Computed values

Formula  Symmetry  Method  Cell volume per atom [Å³ per atom]
Sn3SSeTe  I4mm  PET-OMat-S (machine-learned potential)  29.1
orthorhombic AlGa2In2N5  Imm2  MACE-MPA-0 (machine-learned potential)  13.0